Compound  Symmetry  Case  Functional  Remark  Result
clean InAs(110) surface  -  reaction Ga (adatom) + In (top layer) → Ga (top layer) + In (adatom) (an adatom's exchange into the top layer), 1.57 nm² cell  r²SCAN+rVV10  not checked against measurements  energy of the products relative to the reactants -0.35 eV
bare Ir(111) facet  -  reaction Me* → CH2* + H* (ligand's decomposition on a metal; following CH4 → Me* + H), 1.02 nm² cell  rev-vdW-DF2//r²SCAN+rVV10  -  forward activation energy 0.38 eV; activation energy for the back reaction 0.33 eV
bare, unpassivated (0001) surface of the α polymorph of Al2O3  -  C atom (in C2H6FSi; bonded to 3 H and Si; one of 2 alike) of reacted SiMe3F (split into C2H6FSi (on Al and O) and CH3 (on Al)), coverage 0.73 per nm²  r²SCAN ΔSCF on r²SCAN+rVV10 geometries  not checked against measurements; other products may be lower  core-level C 1s binding-energy shift (relative to C bonded to 3 H and Si in gaseous SiMe3F) -0.60 eV; initial-state part of the C 1s shift (relative to C bonded to 3 H and Si in gaseous SiMe3F) 0.38 eV; final-state (screening) part of the C 1s shift (relative to C bonded to 3 H and Si in gaseous SiMe3F) -0.98 eV
Sn(CH3)Cl3···Al(CH3)2Cl product complex formed by gas-phase ligand exchange between SnCl4 and Al(CH3)3  -  singlet  PW6B95-D3(BJ)//ωB97X-D3(BJ)  not checked against measurements  enthalpy at 298 K with respect to the infinitely separated reactants -158.8 kJ/mol
Si dangling bond backed by two C and one N near the nitrided SiO2/4H-SiC(11-20) interface  -  0.6 Å into the 4H-SiC from interface 1, total charge 0, reaction: Si• + H2O → Si-OH + H  r²SCAN  one path at one site in one model; an end point may not be fully relaxed; the path dips below its end; not checked against measurements  final-state energy relative to the isolated neutral dangling bond and gas-phase H2O 0.01 eV
a single Rh adatom on Ru(0001)  -  -  RPBE  the same calculation in r2SCAN+rVV10 missed its lab check on metal adatoms  E_ads (vs. isolated atom, negative = bound) -4.373 eV
second intermediate in the aqueous cleavage of the Si-Ge bond of SiH(SiH3)2-GeH3 (a cluster model of SiGe) by water  -  3 further explicit waters, in pure water, direct path with no adduct; at this point: with the bond broken and a new group on the center  B3LYP-D4/C-PCM  -  r(Si–Ge_leaving) 4.193 Å; d(Si–O) of the new bond 1.682 Å; angle between the newly formed bond and the leaving-group bond 45 degrees
As1 Ir1 La1  I41md  r2SCAN structure  LAK  -  (ρ₀λ)_a, constant mean free path 19.5 ×10⁻¹⁶ Ω m²; ρλ along the c axis at constant λ 28.9 ×10⁻¹⁶ Ω m²; ρ×λ figure of merit (constant mean free path, from the isotropic average of the conductivity tensor) 21.8 ×10⁻¹⁶ Ω m²
substitutional Ag at the Ti site 1.0 Å below the Si-terminated C54-TiSi2(111) surface  -  axes a < b < c  BEEF-vdW on rescaled rev-vdW-DF2 geometries  the same calculation in rev-vdW-DF2 missed its lab check on pure metals; the clean surface is partly reconstructed  E_sub (Ag replacing Ti, solid Ag and Ti as references) 2.40 eV; segregation energy ΔE_seg referenced to a like site 4.7 Å beneath the surface (negative values favour this site) -1.21 eV
reaction of the OH⁻ ion with Si(GeH3)F2-H (a cluster model of SiGe) in water that breaks the Si-H bond  -  3 further explicit waters, etchant at 1 mol/L, associative path  r²SCAN-D4/SMD//B3LYP-D4  this method missed its lab check; the change with temperature is unreliable; another path, with a much lower barrier, may be taken instead  log₁₀(k_TST/s⁻¹) per bond (80 °C, [etchant] = 1 M) 3.6
β-Si3N4(0001) functionalized with NH2 at 6.0/nm² and NH at 6.0/nm²  -  band of the antisymmetric C-H stretch of CH3 bonded to Si (4 modes per cell) at the reacting site after the step N-H* + SiMe2(NMe2)2 → N-SiMe2(NMe2)* + HNMe2, 1.5 nm² cell  r²SCAN+rVV10  not checked against measurements; the product may have lower forms  out-of-plane IR intensity per cell 19 km/mol
InGaZnO4 in the amorphous phase  -  Ga atom (bonded to 4 O; 3.60 Å from the defect) at an O vacancy holding two H (charge +2; as one H on metal and a hydroxyl; the missing O was bonded to 1 In, 1 Ga and 1 Zn; nearest metals Ga at 1.8 Å, In at 2.4 Å, Zn at 2.5 Å, Zn at 3.0 Å and Ga at 3.6 Å)  LAK on r²SCAN geometries  such values missed their lab check; a learned potential made the glass  C_Q(⁷¹Ga) -15.4 MHz
SiO2 on Si0.75Ge0.25(001) strained to Si  -  Si atom (bonded to 2 O at 1.64 to 1.65 Å and 2 Si at 2.31 to 2.33 Å; 0.9 Å into the Si0.75Ge0.25 from the interface) in a stack  PBEsol ΔSCF on HSE06 geometries  atoms' shifts narrowly missed their lab check; one small model of the interface; the alloy is an ordered stand-in; the frozen core made Si's shifts 12% too large in test molecules  Si 2p core-electron binding energy shift (ΔCEBE), with the Si0.75Ge0.25 interior average set to zero 1.48 eV; initial-state shift ΔE_B of the Si 2p level relative to its mean in the interior of the Si0.75Ge0.25 0.77 eV; final-state contribution to the Si 2p core-level shift relative to the mean line inside the Si0.75Ge0.25 0.71 eV
clean (110) facet of W  -  reaction C4H10N* → C4H9* + HN* at a full inhibitor layer of butylamine (bound by BuNH2 → C4H10N* + ½ H2; 6.1 per nm²), 1.48 nm² cell  rev-vdW-DF2//r²SCAN+rVV10  r2SCAN+rVV10 missed its lab check on layers' densities and losses  barrier height 1.40 eV
the reaction Ir(Me-amd)(CO)2* + H* → Ir(CO)2* + HMe-amd* on Al/Ir-terminated IrAl(110)  -  HMe-amd: N,N'-dimethylacetamidine, Me-amd: N,N'-dimethylacetamidinate  rev-vdW-DF2  this method missed its lab check; the saddle is only one stage's, and another may be higher; DFT didn't follow the whole path  barrier height from the separately adsorbed reactants 1.05 eV
Sr/Zr co-substituted wurtzite AlN with cation-site fractions of 4.17% Sr and 4.17% Zr  -  stress-free, one quasi-random Al44Sr2Zr2N48 cell, single domain  r²SCAN+rVV10  not checked against measurements  C11 354 GPa; C12 138 GPa; C13 114 GPa; C33 329 GPa; C44 106 GPa